{"compound": "reaction CN* → C* + N* on Mo/Si-terminated tetragonal MoSi2(110)", "method": "r2SCAN+rVV10//rev-vdW-DF2", "remark": "the same calculation in rev-vdW-DF2 missed its lab check", "activation barrier relative to the adsorbed reactant [eV]": 1.53}
{"compound": "AlH3Cl(ads) → AlH3(ads) + Cl(ads) on Al-terminated Al3Ta(110)", "method": "optB88-vdW//rev-vdW-DF2", "remark": "the same calculation in rev-vdW-DF2 missed its lab check", "activation barrier relative to the adsorbed reactant [eV]": 0.11}
{"compound": "*CCHCHCHCCHCH2CO → *CCHCHCHCCCH2CO + *H over Rh(211)", "method": "optB88-vdW//rev-vdW-DF2", "remark": "the same calculation in rev-vdW-DF2 missed its lab check", "activation barrier relative to the adsorbed reactant [eV]": 0.62}
{"compound": "cyclo[C(CH2CH3)(SiCl3)CHCHCHCH](a) → cyclo[C(CH2CH3)(SiCl2)CHCHCHCH](a) + Cl(a) step on a NiSi2(111) slab with Si termination", "method": "RPBE//rev-vdW-DF2", "remark": "the reactant is unbound in this method, so this means little", "activation barrier relative to the adsorbed reactant [eV]": 1.43}
{"compound": "elementary step RuH(PF2)2(PF3)2* + * → RuH(PF2)(PF3)2* + PF2* on Ru(0001)", "method": "r2SCAN+rVV10//rev-vdW-DF2", "remark": "the same calculation in rev-vdW-DF2 missed its lab check; a bond is so stretched that an adsorbate may be little more than its pieces; the saddle has no imaginary mode on a rigid slab; the path may not begin at the reactant's pose", "activation barrier relative to the adsorbed reactant [eV]": 0.20}
{"compound": "SiCl2OC(CH3)(CHC(CH3)(O))_ads → acac_ads + SiCl2_ads on IrSi(011) (Si termination, b < a < c)", "system": "acac: acetylacetonate", "method": "optB88-vdW//rev-vdW-DF2", "remark": "the same calculation in rev-vdW-DF2 missed its lab check", "activation barrier relative to the adsorbed reactant [eV]": 0.89}
{"compound": "reaction cyclo[CH(SiH3)CHCHCHCH]* → cyclo[CH(SiH2)CHCHCHCH]* + H* on Si-terminated C49-TiSi2(021) (axes a < c < b)", "method": "rev-vdW-DF2", "remark": "this method missed its lab check", "activation barrier relative to the adsorbed reactant [eV]": 0.40, "saddle-point energy with respect to the gaseous reactant [eV]": -1.34}
{"compound": "HCO(ads) → CH(ads) + O(ads) on Al-terminated γ-TiAl(110)", "method": "r2SCAN+rVV10//rev-vdW-DF2", "remark": "the same calculation in rev-vdW-DF2 missed its lab check; the slab's lower magnetic state isn't used", "activation barrier relative to the adsorbed reactant [eV]": 0.27}
{"compound": "reaction Co(tmeda)* → Co* + tmeda* on Co(0001)", "system": "tmeda: tetramethylethylenediamine", "method": "rev-vdW-DF2", "remark": "this method missed its lab check", "activation barrier relative to the adsorbed reactant [eV]": 1.46}
{"compound": "the reaction AlHF2* → AlF2* + H* on Al/Ni-terminated NiAl(110)", "method": "rev-vdW-DF2", "remark": "this method missed its lab check", "activation barrier relative to the adsorbed reactant [eV]": 0.05, "saddle-point energy with respect to the gaseous reactant [eV]": -1.85}
{"compound": "cleavage of hydrogen from surface-bound CH3NCH2, with CH3NCH and H both staying adsorbed, on θ-CuAl2(001) terminated by aluminum", "method": "RPBE//rev-vdW-DF2", "activation barrier relative to the adsorbed reactant [eV]": 1.17, "saddle-point energy with respect to the gaseous reactant [eV]": -0.39}
{"compound": "the reaction CH3CH2CH2CH2* → CH3CH2CHCH2* + H* on Ir(111)", "method": "optB88-vdW//rev-vdW-DF2", "remark": "the same calculation in rev-vdW-DF2 missed its lab check", "activation barrier relative to the adsorbed reactant [eV]": 0.52}
{"compound": "the reaction CH2CH(CH2)O* → CH2CHCH2* + O* on Mo(111)", "method": "rev-vdW-DF2", "remark": "this method missed its lab check", "activation barrier relative to the adsorbed reactant [eV]": 0.37}
{"compound": "CH2CHC* dissociation to CH2* + CHC* on Si-precovered CoSi(100) (Co/Si termination, 15.4 Si adatoms nm⁻²)", "system": "1.17 nm² cell", "method": "rev-vdW-DF2", "remark": "this method missed its lab check on clean surfaces' barriers; the barrier may be too high, as the path starts above the reactants' lowest state", "activation barrier relative to the adsorbed reactant [eV]": 2.54, "ΔETS relative to the clean surface (gas-phase reference for both) [eV]": 0.76}
{"compound": "reaction Mo(N(CH3)2)2(NH2)* → Mo(N(CH3)2)2* + NH2* on Mo/N-terminated β-Mo2N(001)", "method": "optB88-vdW//rev-vdW-DF2", "remark": "the same calculation in rev-vdW-DF2 missed its lab check", "activation barrier relative to the adsorbed reactant [eV]": 0.71}
{"compound": "SiH2CH3* dissociation to SiHCH3* + H* on Si-terminated RhSi(011), a MnP-type structure indexed with b < a < c", "method": "r2SCAN+rVV10//rev-vdW-DF2", "remark": "the same calculation in rev-vdW-DF2 missed its lab check", "activation barrier relative to the adsorbed reactant [eV]": 0.17}